Relaxed structures from a DFT study of an ordered monolayer of the carboxylic acid C12H25NO2 (R-COOH → RCOO* + H*, R = 11-aminoundecyl, H* on a surface anion) on bare wurtzite ZnO(10-10)

They can include metastable forms, forms that only their symmetry keeps from distorting, and reference structures, such as a clean host or a free molecule. Many lattices were held, and may come from another functional. Learned potentials proposed many of the starting structures, and made any amorphous part.

A slab (36 C, 75 H, 3 N, 38 O and 32 Zn atoms), relaxed in rev-vdW-DF2 with the first 32 atoms held:
184
Lattice="-9.677 5.1962 0 -3.2257 -5.1962 0 0 0 48" pbc="T T F"
O -4.84 -3.225 1
O -11.292 1.971 1
O -8.066 1.971 1
O -4.84 1.972 1
Zn -11.295 0.163 1.344
Zn -8.07 0.163 1.344
Zn -4.844 0.163 1.344
Zn -1.618 0.163 1.344
Zn -6.453 -2.618 1.815
Zn -3.227 -2.618 1.815
Zn -9.678 2.578 1.815
Zn -6.453 2.578 1.815
O -9.682 -0.655 1.964
O -6.457 -0.655 1.964
O -3.231 -0.655 1.964
O -9.682 4.541 1.964
O -6.449 -3.256 3.765
O -3.223 -3.256 3.765
O -9.674 1.941 3.765
O -6.449 1.941 3.765
Zn -9.678 -0.017 3.878
Zn -6.452 -0.017 3.878
Zn -3.227 -0.017 3.878
Zn -9.678 5.179 3.878
Zn -4.836 -2.64 4.675
Zn -11.287 2.556 4.675
Zn -8.061 2.556 4.675
Zn -4.836 2.556 4.675
O -11.29 -0.666 4.758
O -8.065 -0.666 4.758
O -4.839 -0.666 4.758
O -1.613 -0.666 4.758
O -4.834 -3.239 6.61
Zn -8.067 -0.023 6.64
Zn -4.832 -0.046 6.643
Zn -1.615 -0.029 6.649
O -11.298 1.949 6.58
O -4.825 1.938 6.609
O -8.042 1.955 6.591
Zn -11.29 -0.035 6.654
Zn -9.68 2.573 7.537
Zn -6.445 -2.669 7.61
Zn -3.21 -2.673 7.613
O -9.663 -0.664 7.587
O -6.455 -0.676 7.59
O -3.227 -0.668 7.617
Zn -6.439 2.556 7.59
O -9.687 4.562 7.609
Zn -6.441 -0.01 9.42
O -9.677 1.927 9.383
O -6.421 -3.261 9.535
O -3.182 -3.265 9.513
Zn -3.21 -0.052 9.482
Zn -9.765 -0.036 9.474
O -6.416 1.95 9.507
Zn -9.607 5.127 9.534
O -8.048 -0.679 10.401
O -4.854 -0.702 10.396
O -1.616 -0.739 10.43
Zn -8.099 2.606 10.407
Zn -4.805 -2.722 10.54
O -11.269 -0.69 10.451
Zn -11.23 2.433 10.525
Zn -4.833 2.484 10.546
H -8.05 -0.233 11.283
H -1.662 -0.35 11.4
H -4.981 -0.315 11.358
O -8.436 1.527 12.053
O -4.196 -2.924 12.373
O -10.654 1.958 12.364
O -4.597 2.34 12.461
O -5.322 0.207 12.709
O -1.717 0.172 12.789
C -9.504 1.599 12.77
C -4.348 -3.959 13.124
C -4.861 1.287 13.164
C -9.309 1.307 14.237
H -8.642 0.433 14.337
H -7.712 2.766 14.316
H -2.402 -2.227 14.365
H -2.959 -4.665 14.534
C -3.763 -3.904 14.521
H -6.371 -2.207 14.595
H -10.274 1.09 14.72
C -4.576 1.363 14.652
H -9.31 3.411 14.747
H -4.013 -1.796 14.93
H -3.862 0.542 14.853
C -8.64 2.54 14.875
C -3.226 -2.566 15.017
H -8.001 -1.709 15.03
H -4.539 -4.296 15.204
C -7.255 -2.511 15.184
H -5.506 1.073 15.176
H -9.983 -1.324 16.36
C -8.305 2.361 16.353
C -2.763 -2.69 16.472
H -1.264 -1.129 16.46
H -7.617 1.501 16.473
H -11.699 1.684 16.553
C -6.898 -2.613 16.669
H -5.391 -1.063 16.673
H -6.183 -3.447 16.812
H -8.357 4.469 16.822
H -9.22 2.107 16.922
C -7.662 3.615 16.944
H -2.874 -0.585 16.952
H -3.619 -3.003 17.103
C -2.152 -1.418 17.055
H -7.004 -0.501 17.129
H -4.575 2.304 17.249
C -6.291 -1.339 17.254
H -8.966 -0.203 18.396
C -7.288 3.482 18.419
C -1.757 -1.562 18.526
H -0.226 -0.031 18.528
H -6.589 2.632 18.546
H -10.727 2.788 18.635
C -5.919 -1.471 18.732
H -4.366 0.037 18.729
H -10.566 0.406 18.838
H -5.225 -2.325 18.857
C -9.873 -0.447 18.983
H -1.83 0.547 18.992
H -8.189 3.226 19.008
H -2.65 -1.838 19.12
C -1.126 -0.3 19.114
H -5.964 0.644 19.178
H -6.823 -1.726 19.319
C -5.274 -0.213 19.312
H -7.951 0.949 20.432
C -9.508 -0.553 20.462
H -8.818 -1.407 20.608
C -0.75 -0.431 20.591
H -12.119 1.096 20.575
H -9.724 3.918 20.718
C -4.91 -0.334 20.792
H -3.355 1.171 20.773
H -4.223 -1.192 20.932
H -9.551 1.57 20.853
H -4.047 -3.512 21.019
H -10.416 -0.792 21.049
C -8.864 0.716 21.015
C -3.346 -4.358 21.162
H -1.651 -0.694 21.178
H -4.954 1.783 21.206
H -5.82 -0.576 21.375
C -4.264 0.93 21.358
C -8.51 0.629 22.499
H -6.966 2.144 22.453
C -2.975 -4.458 22.642
H -11.137 2.283 22.588
H -7.811 -0.215 22.66
H -5.587 -2.84 22.785
H -11.94 -0.096 22.795
C -3.902 0.836 22.841
H -8.567 2.766 22.868
H -3.067 -2.325 23.027
H -3.203 -0.006 23.003
C -7.881 1.914 23.034
H -9.42 0.388 23.081
H -3.877 -4.715 23.231
C -2.363 -3.165 23.179
H -7.186 -2.221 23.21
C -6.498 -3.072 23.372
H -4.81 0.595 23.428
H -9.326 -1.857 24.473
C -7.525 1.847 24.515
H -10.245 3.468 24.621
H -6.847 0.985 24.689
C -11.663 1.964 24.655
H -4.657 -1.686 24.825
H -10.971 1.109 24.813
C -6.135 -3.132 24.851
H -2.249 1.187 25.025
N -6.977 3.139 24.965
N -1.448 -1.937 25.105
H -8.442 1.649 25.101
H -2.89 -3.449 25.253
N -5.556 -1.851 25.29
H -3.826 1.887 25.443
H -6.744 3.103 25.96
H -1.224 -1.965 26.102
H -5.358 -1.869 26.293

A slab (36 C, 75 H, 3 N, 38 O and 32 Zn atoms), relaxed in rev-vdW-DF2 with the first 32 atoms held:
184
Lattice="-6.4513 5.1962 0 -6.4513 -5.1962 0 0 0 48" pbc="T T F"
O -8.066 -3.225 1
O -4.84 -3.225 1
O -8.066 1.972 1
O -4.84 1.971 1
Zn -11.295 0.163 1.344
Zn -8.07 0.163 1.344
Zn -4.844 0.163 1.344
Zn -1.618 0.163 1.344
Zn -6.453 -2.618 1.815
Zn -9.678 2.578 1.815
Zn -6.453 2.578 1.815
Zn -3.227 2.578 1.815
O -9.682 -0.655 1.964
O -6.457 -0.655 1.964
O -3.231 -0.655 1.964
O -6.457 4.541 1.964
O -6.449 -3.255 3.765
O -9.674 1.941 3.765
O -6.449 1.941 3.765
O -3.223 1.941 3.765
Zn -9.678 -0.017 3.878
Zn -6.452 -0.017 3.878
Zn -3.227 -0.017 3.878
Zn -6.452 5.179 3.878
Zn -8.061 -2.64 4.675
Zn -4.836 -2.64 4.675
Zn -8.061 2.556 4.675
Zn -4.836 2.556 4.675
O -11.29 -0.666 4.758
O -8.065 -0.666 4.758
O -4.839 -0.666 4.758
O -1.613 -0.666 4.758
O -8.05 -3.266 6.581
O -4.83 -3.25 6.596
Zn -11.29 -0.033 6.65
Zn -8.06 -0.026 6.643
Zn -4.843 -0.033 6.643
O -4.869 1.947 6.589
O -8.055 1.954 6.616
Zn -1.611 -0.06 6.663
Zn -3.228 2.553 7.51
Zn -6.446 -2.678 7.586
O -9.669 -0.653 7.606
O -6.452 -0.678 7.603
O -3.248 -0.678 7.585
Zn -9.677 2.535 7.607
Zn -6.452 2.553 7.632
O -6.434 4.536 7.612
Zn -6.473 -0.031 9.447
O -3.237 1.92 9.366
O -6.436 -3.274 9.487
Zn -3.149 -0.057 9.471
Zn -9.669 -0.045 9.486
O -9.688 1.921 9.512
Zn -6.508 5.113 9.529
O -6.44 1.928 9.552
Zn -8.088 -2.763 10.414
O -11.277 -0.729 10.439
O -8.058 -0.745 10.398
O -4.848 -0.695 10.436
O -1.629 -0.686 10.402
Zn -4.835 -2.755 10.525
Zn -4.777 2.47 10.469
Zn -8.081 2.604 10.546
H -11.296 -0.352 11.426
H -7.889 -0.396 11.393
H -4.858 -0.355 11.36
O -4.296 1.697 12.241
O -8.48 -3.242 12.26
O -5.065 -2.879 12.437
O -8.142 2.12 12.438
O -7.385 -0.003 12.682
O -11.34 0.085 12.819
C -3.144 1.72 12.821
C -7.543 1.188 13.09
C -5.049 -3.916 13.2
H -5.913 1.958 14.094
C -3.088 1.541 14.319
C -6.903 1.572 14.405
H -8.316 -1.883 14.494
H -10.049 -1.567 14.615
H -2.265 0.846 14.559
H -7.917 3.471 14.6
C -5.251 -3.676 14.685
H -5.8 -1.582 14.735
H -4.03 1.119 14.696
H -4.061 -1.879 14.788
H -6.28 -4.014 14.918
C -9.253 -2.269 14.933
H -6.715 0.655 14.985
C -5.031 -2.245 15.171
H -11.035 0.817 15.214
C -7.592 2.641 15.252
H -8.5 2.224 15.727
H -5.762 3.624 15.814
C -6.628 3.156 16.323
C -9.15 -2.277 16.455
H -7.814 -0.583 16.55
H -9.526 -0.156 16.64
C -5.039 -2.163 16.7
H -8.387 -3.015 16.775
H -3.748 -0.434 16.813
H -1.206 -0.185 16.77
H -5.471 -0.047 16.9
H -6.217 2.295 16.887
H -3.655 2.588 16.901
C -8.779 -0.895 16.994
H -4.3 -2.886 17.103
H -6.023 -2.492 17.09
C -4.709 -0.773 17.245
C -7.221 4.151 17.316
H -11.806 -0.049 17.758
H -8.06 3.676 17.864
C -6.177 4.655 18.313
C -8.682 -0.814 18.515
H -7.351 0.892 18.534
H -9.065 1.31 18.653
C -4.616 -0.723 18.771
H -5.718 3.785 18.824
H -7.194 -3.907 18.856
H -7.932 -1.546 18.876
H -3.284 0.976 18.852
H -9.646 -1.117 18.967
C -8.305 0.584 19.006
H -4.996 1.399 18.978
H -3.864 -1.463 19.112
H -5.58 -1.045 19.214
C -4.24 0.658 19.308
C -6.725 -4.774 19.363
H -4.855 -3.761 19.768
H -1.084 -0.074 19.931
C -5.659 -4.27 20.336
C -8.175 0.688 20.524
H -6.868 2.412 20.5
H -8.584 2.806 20.665
H -11.63 0.06 20.834
C -4.113 0.713 20.83
H -9.211 -2.798 20.893
H -6.706 -2.464 20.885
H -7.408 -0.032 20.874
H -9.123 0.376 21.001
C -7.804 2.092 20.999
H -4.467 2.839 21.02
H -3.36 -0.031 21.161
H -5.07 0.401 21.293
C -6.22 -3.322 21.392
C -3.718 2.093 21.355
H -4.375 -2.27 21.827
H -7.021 -3.835 21.959
C -5.183 -2.788 22.38
C -7.634 2.204 22.514
H -6.307 3.915 22.472
H -1.569 -0.859 22.614
H -6.852 1.49 22.841
H -4.698 -3.633 22.908
H -6.267 -0.983 22.851
C -3.586 2.153 22.876
H -8.667 -1.372 22.955
H -8.563 1.884 23.023
C -7.256 3.616 22.96
H -10.364 -0.899 23.065
H -2.841 1.406 23.213
H -4.551 1.855 23.334
C -5.813 -1.836 23.394
C -9.636 -1.664 23.398
H -6.639 -2.351 23.917
H -3.944 -0.878 23.925
C -4.843 -1.288 24.433
H -12.215 0.135 24.494
C -7.104 3.761 24.471
N -0.263 -0.063 24.822
H -5.646 0.581 24.76
H -6.389 2.989 24.837
C -9.521 -1.616 24.92
H -8.072 3.544 24.957
H -4.494 -2.111 25.082
H -8.878 -2.46 25.253
H -8.014 -0.256 25.255
N -5.525 -0.292 25.284
H -10.519 -1.786 25.363
N -9.035 -0.303 25.375
H -0.25 0.065 25.837
H -4.947 -0.055 26.094
H -9.194 -0.202 26.38

A slab (36 C, 75 H, 3 N, 38 O and 32 Zn atoms), relaxed in rev-vdW-DF2 with the first 32 atoms held:
184
Lattice="-9.677 5.1962 0 -3.2257 -5.1962 0 0 0 48" pbc="T T F"
O -4.84 -3.225 1
O -11.292 1.971 1
O -8.066 1.971 1
O -4.84 1.972 1
Zn -11.295 0.163 1.344
Zn -8.07 0.163 1.344
Zn -4.844 0.163 1.344
Zn -1.618 0.163 1.344
Zn -6.453 -2.618 1.815
Zn -3.227 -2.618 1.815
Zn -9.678 2.578 1.815
Zn -6.453 2.578 1.815
O -9.682 -0.655 1.964
O -6.457 -0.655 1.964
O -3.231 -0.655 1.964
O -9.682 4.541 1.964
O -6.449 -3.256 3.765
O -3.223 -3.256 3.765
O -9.674 1.941 3.765
O -6.449 1.941 3.765
Zn -9.678 -0.017 3.878
Zn -6.452 -0.017 3.878
Zn -3.227 -0.017 3.878
Zn -9.678 5.179 3.878
Zn -4.836 -2.64 4.675
Zn -11.287 2.556 4.675
Zn -8.061 2.556 4.675
Zn -4.836 2.556 4.675
O -11.29 -0.666 4.758
O -8.065 -0.666 4.758
O -4.839 -0.666 4.758
O -1.613 -0.666 4.758
O -4.832 -3.263 6.597
Zn -11.29 -0.032 6.649
Zn -4.849 -0.013 6.639
Zn -1.604 -0.049 6.645
O -8.066 1.939 6.577
O -11.282 1.953 6.607
O -4.835 1.965 6.602
Zn -8.07 -0.044 6.654
Zn -3.224 -2.675 7.597
Zn -6.44 -2.625 7.572
O -9.69 -0.654 7.608
O -3.233 -0.682 7.571
O -6.442 -0.646 7.604
Zn -9.653 2.513 7.61
Zn -6.473 2.55 7.585
O -9.674 4.52 7.616
Zn -3.233 -0.005 9.396
O -3.216 -3.275 9.509
O -6.421 -3.246 9.474
Zn -9.587 -0.067 9.511
Zn -6.56 -0.015 9.497
O -9.613 1.919 9.496
O -6.501 1.953 9.456
Zn -9.668 5.134 9.477
O -4.831 -0.686 10.381
O -1.654 -0.708 10.367
Zn -4.863 2.608 10.392
Zn -4.839 -2.717 10.521
O -11.278 -0.717 10.461
O -8.055 -0.684 10.484
Zn -11.242 2.474 10.497
Zn -8.051 2.431 10.688
H -11.307 -0.261 11.343
H -1.719 -0.329 11.342
H -4.802 -0.235 11.262
O -4.947 1.507 12.059
O -9.711 2.827 12.195
O -11.352 1.338 12.274
O -4.693 -2.834 12.451
O -7.137 1.965 12.463
O -1.865 0.144 12.731
C -5.978 1.604 12.826
C -10.342 1.924 12.828
C -4.762 -3.912 13.156
H -9.147 0.775 14.137
C -9.926 1.558 14.233
H -7.417 -2.319 14.331
C -5.722 1.344 14.292
H -5.013 0.503 14.384
H -8.504 3.158 14.406
H -3.018 -2.147 14.51
C -4.406 -3.807 14.627
H -3.663 -4.606 14.805
H -9.032 -1.742 14.789
H -10.783 1.101 14.757
H -6.662 1.087 14.805
C -5.097 2.612 14.907
H -4.641 -1.69 15.023
C -9.366 2.773 14.979
H -10.127 3.574 14.959
C -3.869 -2.473 15.135
H -2.077 1.083 15.199
H -6.468 -1.19 16.404
C -4.741 2.446 16.383
C -8.954 2.502 16.425
H -10.708 -1.111 16.495
H -4.024 1.609 16.494
H -8.211 1.682 16.462
C -3.448 -2.592 16.602
H -1.977 -1.004 16.614
H -2.702 -3.406 16.698
H -8.085 -0.649 16.879
C -7.363 -1.483 16.987
H -9.826 2.151 17.011
H -5.643 2.155 16.955
H -9.102 4.579 17
H -3.597 -0.493 17.105
C -8.365 3.755 17.079
H -4.319 -2.912 17.209
C -2.862 -1.315 17.202
C -6.981 -1.631 18.459
H -5.472 -0.08 18.464
C -7.967 3.586 18.544
H -6.261 -2.466 18.568
H -9.704 -0.039 18.559
H -7.233 2.761 18.638
C -2.468 -1.47 18.672
H -0.959 0.082 18.696
H -1.747 -2.306 18.771
H -7.086 0.476 18.925
H -7.874 -1.92 19.046
C -6.371 -0.361 19.049
H -11.324 0.494 19.022
C -10.598 -0.334 19.143
H -8.851 3.276 19.135
H -2.574 0.632 19.158
H -3.359 -1.767 19.26
C -1.859 -0.206 19.275
C -5.994 -0.486 20.525
H -4.475 1.055 20.51
C -10.22 -0.456 20.619
H -8.713 1.097 20.604
H -9.5 -1.288 20.748
H -5.281 -1.323 20.652
H -3.194 -4 20.751
C -1.489 -0.342 20.753
H -0.779 -1.183 20.879
H -6.089 1.63 20.945
H -10.33 1.66 21.04
H -6.893 -0.758 21.113
C -5.38 0.792 21.093
H -4.807 -3.425 21.183
H -11.116 -0.734 21.208
C -9.614 0.827 21.188
C -4.1 -4.264 21.331
H -2.391 -0.615 21.334
H -6.726 -2.955 22.532
C -5.016 0.699 22.575
H -7.745 2.294 22.627
H -4.298 -0.13 22.727
C -9.248 0.736 22.67
C -3.741 -4.358 22.815
H -2.219 -2.82 22.764
H -8.527 -0.088 22.827
H -8.339 -2.363 22.948
H -12.707 0.004 22.976
H -9.362 2.871 23.046
C -4.411 1.994 23.113
H -3.828 -2.221 23.179
H -5.918 0.437 23.161
C -8.653 2.037 23.209
C -3.129 -3.062 23.347
H -10.149 0.47 23.256
H -1.421 0.584 23.399
H -5.86 -1.765 24.538
C -4.053 1.933 24.593
C -8.292 1.977 24.689
H -6.883 3.488 24.667
C -2.77 -3.113 24.828
H -1.305 -1.653 24.795
H -3.371 1.074 24.768
H -7.598 1.127 24.859
N -6.733 -1.967 25.036
H -11.78 1.214 25.009
N -7.768 3.278 25.14
H -4.967 1.734 25.182
N -2.203 -1.823 25.26
H -9.202 1.759 25.277
H -3.686 -3.293 25.419
H -6.494 -1.997 26.03
H -7.557 3.254 26.14
H -2.006 -1.834 26.263

A slab (24 C, 50 H, 2 N, 28 O and 24 Zn atoms), relaxed in rev-vdW-DF2 with the first 24 atoms held:
128
Lattice="9.677 0 0 0 5.1962 0 0 0 48" pbc="T T F"
O 1.611 1.972 1
O 4.837 1.972 1
O 8.062 1.972 1
Zn 1.607 0.163 1.344
Zn 4.833 0.163 1.344
Zn 8.059 0.163 1.344
Zn 3.224 2.578 1.815
Zn 6.45 2.578 1.815
Zn 9.676 2.578 1.815
O 3.22 4.541 1.964
O 6.446 4.541 1.964
O 9.671 4.541 1.964
O 0.003 1.941 3.765
O 3.228 1.941 3.765
O 6.454 1.941 3.765
Zn -0.001 5.179 3.878
Zn 3.225 5.179 3.878
Zn 6.45 5.179 3.878
Zn 1.616 2.556 4.675
Zn 4.841 2.556 4.675
Zn 8.067 2.556 4.675
O 1.612 4.53 4.758
O 4.838 4.53 4.758
O 8.064 4.53 4.758
O 1.605 1.949 6.594
O 8.058 1.94 6.583
O 4.862 1.953 6.609
Zn 1.61 5.16 6.649
Zn 8.063 5.158 6.643
Zn 4.854 5.166 6.652
Zn 6.481 2.52 7.619
Zn 9.66 2.537 7.596
Zn 3.223 2.558 7.562
O 3.242 4.547 7.586
O 6.461 4.519 7.634
O 9.664 4.528 7.583
O 6.517 1.918 9.531
O 9.605 1.926 9.466
O 3.21 1.96 9.458
Zn 6.51 5.149 9.479
Zn 0.078 5.152 9.465
Zn 3.105 5.181 9.469
Zn 4.831 2.503 10.418
Zn 1.561 2.611 10.42
O 1.604 4.525 10.421
O 4.829 4.503 10.4
O 8.09 4.416 10.489
Zn 8.096 2.394 10.741
H 8.262 4.894 11.347
H 4.782 4.964 11.278
O 4.813 1.429 12.088
O 8.999 1.079 12.17
O 1.404 1.952 12.283
O 6.704 2.578 12.463
C 0.527 1.096 12.627
C 5.892 1.653 12.77
H 1.638 4.573 13.049
H 4.691 4.386 13.474
C 0.974 0.049 13.626
H 7.035 0.111 13.607
H 8.984 3.854 13.596
C 6.166 0.718 13.919
C 9.566 4.441 14.332
C 5.013 5.004 14.332
H 1.626 0.563 14.355
H 4.134 0.414 14.616
H 6.528 1.321 14.77
H 8.851 5.128 14.818
H 1.195 2.814 14.924
H 3.912 2.574 15.112
H 6.282 3.475 15.162
H 8.489 2.107 15.308
C 0.457 3.492 15.392
C 5.418 4.086 15.481
C 4.287 3.181 15.96
C 9.033 2.685 16.08
H 1.015 4.077 16.15
H 3.431 3.803 16.283
H 5.777 4.694 16.334
H 8.29 3.383 16.513
H 3.139 0.805 16.826
H 0.574 1.022 16.757
H 5.543 1.621 16.783
H 7.822 0.399 17.048
C 4.708 2.268 17.109
C 9.516 1.736 17.175
C 3.573 1.405 17.651
C 8.367 0.966 17.829
H 5.116 2.885 17.933
H 2.755 2.06 18.005
H 0.384 2.31 17.95
H 7.634 1.686 18.241
H 4.804 4.997 18.418
H 2.38 4.267 18.527
H 9.534 4.477 18.52
C 4.004 0.474 18.781
H 7.101 3.877 18.752
C 8.802 0.002 18.931
C 2.854 4.843 19.347
C 7.63 4.436 19.549
H 4.463 1.067 19.596
H 2.068 0.32 19.736
H 9.341 0.556 19.724
H 6.892 5.151 19.957
H 4.053 3.194 20.069
H 1.63 2.502 20.201
H 8.786 2.744 20.25
H 6.351 2.128 20.445
C 3.281 3.884 20.456
C 8.046 3.462 20.651
C 2.107 3.081 21.013
C 6.862 2.7 21.242
H 3.769 4.456 21.269
H 1.34 3.784 21.391
H 8.57 4.022 21.451
H 6.123 3.425 21.633
H 3.291 1.433 21.758
H 8.014 1.02 21.967
C 2.507 2.119 22.124
C 7.263 1.734 22.35
N 1.357 1.302 22.543
N 6.099 0.961 22.812
H 0.6 1.902 22.883
H 2.961 2.705 22.957
H 5.371 1.594 23.157
H 7.759 2.312 23.164
H 1.612 0.676 23.311
H 6.353 0.346 23.588

A slab (24 C, 50 H, 2 N, 28 O and 24 Zn atoms), relaxed in rev-vdW-DF2 with the first 24 atoms held:
128
Lattice="9.677 0 0 0 5.1962 0 0 0 48" pbc="T T F"
O 1.611 1.972 1
O 4.837 1.972 1
O 8.062 1.972 1
Zn 1.607 0.163 1.344
Zn 4.833 0.163 1.344
Zn 8.059 0.163 1.344
Zn 3.224 2.578 1.815
Zn 6.45 2.578 1.815
Zn 9.676 2.578 1.815
O 3.22 4.541 1.964
O 6.446 4.541 1.964
O 9.671 4.541 1.964
O 0.003 1.941 3.765
O 3.228 1.941 3.765
O 6.454 1.941 3.765
Zn -0.001 5.179 3.878
Zn 3.225 5.179 3.878
Zn 6.45 5.179 3.878
Zn 1.616 2.556 4.675
Zn 4.841 2.556 4.675
Zn 8.067 2.556 4.675
O 1.612 4.53 4.758
O 4.838 4.53 4.758
O 8.064 4.53 4.758
O 1.598 1.949 6.592
O 4.861 1.94 6.585
O 8.06 1.95 6.614
Zn 1.622 5.168 6.636
Zn 4.859 5.152 6.658
Zn 8.041 5.16 6.652
Zn 3.238 2.541 7.543
Zn 6.444 2.543 7.629
Zn 9.674 2.538 7.593
O 0.006 4.528 7.583
O 3.219 4.528 7.58
O 6.459 4.537 7.639
O 3.235 1.912 9.406
Zn 9.674 5.169 9.416
O 0.02 1.944 9.533
O 6.428 1.931 9.521
Zn 3.347 5.136 9.461
Zn 6.359 5.141 9.565
O 1.601 4.458 10.426
O 8.093 4.489 10.374
Zn 1.686 2.457 10.476
Zn 8.055 2.474 10.519
Zn 4.808 2.587 10.51
O 4.815 4.504 10.486
H 1.613 4.934 11.297
H 8.239 4.853 11.333
O 2.064 1.374 12.11
O 4.251 1.945 12.335
O 7.601 2.22 12.383
C 3.239 1.248 12.642
O 8.572 0.201 12.696
C 7.862 1.169 13.087
H 1.848 3.952 13.229
H 4.222 4.72 13.332
C 3.415 0.185 13.704
C 2.176 4.574 14.084
H 1.329 0.05 14.302
H 6.445 4.337 14.289
H 6.295 1.705 14.407
C 7.241 1.142 14.468
H 3.838 0.693 14.592
H 0.918 2.187 14.841
C 7.017 4.933 15.025
H 7.9 1.728 15.138
H 3.297 2.992 15.051
H 7.987 4.415 15.128
C 2.444 3.661 15.281
C 1.233 2.823 15.692
H 0.377 3.495 15.899
H 2.77 4.276 16.143
H 5.332 0.327 16.248
H 5.4 2.997 16.191
C 6.282 4.964 16.364
H 0.009 0.439 16.535
H 2.365 1.29 16.72
C 1.503 1.957 16.923
C 5.972 3.582 16.936
H 6.874 0.346 17.1
H 6.917 3.025 17.094
C 0.308 1.112 17.362
H 9.114 1.773 17.545
H 1.819 2.607 17.763
H 4.321 1.659 18.089
H 4.24 4.184 18.079
C 5.189 3.636 18.246
H 8.81 3.93 18.214
H 1.468 4.836 18.444
C 0.583 0.284 18.618
C 4.878 2.26 18.833
H 5.823 1.713 19.017
H 5.752 4.234 18.988
C 9.077 4.612 19.045
H 8.188 0.054 19.215
H 0.862 0.962 19.449
H 7.933 2.21 19.844
H 3.114 2.846 19.938
H 3.281 0.319 20.01
C 4.075 2.327 20.13
H 0.568 3.169 20.158
C 9.34 3.791 20.306
C 8.158 2.898 20.68
C 3.797 0.958 20.751
H 7.262 3.533 20.823
H 4.613 2.963 20.861
H 4.758 0.454 20.968
H 9.567 4.475 21.147
H 1.982 1.508 21.781
H 9.316 1.471 21.812
C 8.397 2.073 21.938
H 2.266 4.181 21.919
C 2.954 1.033 22.024
N 7.283 1.141 22.171
H 6.408 1.66 22.287
C 2.708 4.865 22.667
H 3.439 1.704 22.759
H 8.585 2.764 22.791
H 7.426 0.609 23.034
H 3.67 4.412 22.97
H 0.825 0.193 23.579
H 1.183 2.96 23.834
C 1.793 4.93 23.885
N 1.643 3.599 24.49
H 2.234 0.405 24.643
H 1.055 3.641 25.325

A slab (24 C, 50 H, 2 N, 28 O and 24 Zn atoms), relaxed in rev-vdW-DF2 with the first 24 atoms held:
128
Lattice="-6.4513 5.1962 0 -3.2257 -5.1962 0 0 0 48" pbc="T T F"
O -4.84 -3.225 1
O -8.066 1.972 1
O -4.84 1.972 1
Zn -8.07 0.163 1.344
Zn -4.844 0.163 1.344
Zn -1.618 0.163 1.344
Zn -3.227 -2.618 1.815
Zn -6.453 2.578 1.815
Zn -3.227 2.578 1.815
O -6.457 -0.655 1.964
O -3.231 -0.655 1.964
O -6.457 4.541 1.964
O -3.223 -3.256 3.765
O -6.449 1.941 3.765
O -3.223 1.941 3.765
Zn -6.452 -0.017 3.878
Zn -3.227 -0.017 3.878
Zn -6.452 5.179 3.878
Zn -4.836 -2.64 4.675
Zn -8.061 2.556 4.675
Zn -4.836 2.556 4.675
O -8.065 -0.666 4.758
O -4.839 -0.666 4.758
O -1.613 -0.666 4.758
O -4.86 -3.244 6.587
Zn -8.068 -0.033 6.646
Zn -4.846 -0.031 6.646
O -8.054 1.948 6.59
O -4.844 1.951 6.611
Zn -1.615 -0.032 6.651
Zn -3.232 -2.62 7.528
O -6.458 -0.675 7.609
O -3.238 -0.629 7.611
Zn -6.457 2.549 7.6
Zn -3.231 2.521 7.614
O -6.447 4.528 7.588
O -3.246 -3.267 9.376
Zn -6.437 -0.018 9.448
Zn -3.155 -0.058 9.53
Zn -0.104 -0.038 9.469
O -6.46 1.945 9.52
O -3.231 1.949 9.54
Zn -1.683 -2.591 10.436
O -8.071 -0.673 10.403
O -4.854 -0.704 10.425
Zn -4.795 -2.726 10.479
O -1.604 -0.689 10.456
Zn -4.861 2.485 10.531
H -8.099 -0.244 11.292
H -4.831 -0.332 11.395
O -8.536 1.53 12.081
O -4.311 -3.227 12.326
O -4.725 2.401 12.459
C -3.191 -3.668 12.742
O -4.706 0.16 12.823
C -4.555 1.35 13.197
H -6.417 4.024 13.668
H -1.566 -0.442 13.911
C -3.143 -4.237 14.135
C -0.526 -0.444 14.283
H -8.545 0.937 14.465
H -3.122 2.17 14.49
C -4.091 1.649 14.614
H -3.7 -3.544 14.79
H -3.47 -0.381 14.934
H -4.775 2.401 15.045
H -5.958 -0.356 15.336
C -3.94 0.428 15.518
H -7.148 2.216 15.589
H -2.214 -2.093 15.772
C -6.921 4.364 15.762
C -5.236 -0.101 16.136
C -7.62 3.061 16.124
H -5.862 4.32 16.085
H -3.242 0.676 16.338
H -4.601 -2.153 16.381
H -0.924 -0.016 16.358
H -5.704 0.696 16.746
C -4.974 -1.325 17.017
H -7 -2.091 17.135
H -7.984 0.667 17.533
C -7.609 2.797 17.629
H -2.988 -3.544 17.695
H -4.146 -1.092 17.718
C -6.176 -1.816 17.822
C -8.395 1.557 18.046
H -6.562 2.709 17.983
H -2.163 1.382 18.116
H -1.574 -1.514 18.15
H -6.564 -0.986 18.445
C -5.842 -3.006 18.724
H -4.597 1.319 18.754
H -5.059 -2.704 19.448
C -3.822 1.635 19.481
H -5.524 4.394 19.457
H -0.537 0.163 19.647
C -8.387 1.323 19.555
H -3.038 -0.359 19.804
H -7.342 1.241 19.911
C -9.163 0.079 19.983
H -2.353 -2.981 20.063
H -4.282 2.446 20.078
H -5.473 -0.389 20.434
C -3.488 0.46 20.401
H -2.706 0.771 21.123
C -4.701 -0.072 21.164
H -6.163 2.878 21.288
H -3.905 -2.064 21.522
C -9.122 -0.178 21.49
H -1.203 -1.439 21.631
H -8.07 -0.186 21.832
H -5.158 0.742 21.759
C -6.578 3.709 21.886
H -3.149 -4.525 22.02
H -6.368 -2.099 22.023
C -4.384 -1.244 22.095
C -5.638 -1.784 22.792
H -3.649 -0.922 22.859
H -4.998 -3.697 23.232
H -6.118 -0.962 23.352
H -8.051 2.089 23.439
C -6.425 3.36 23.362
N -7.048 2.057 23.645
H -5.353 3.276 23.613
N -5.448 -2.912 23.712
H -6.834 4.193 23.978
H -4.829 -2.644 24.482
H -6.955 1.816 24.634
